| formula | symmetry | functional | mean atomic volume [Å³/atom] |
|---|---|---|---|
| HfPdCoGa | F-43m | rMS-RPBEl | 15.2 |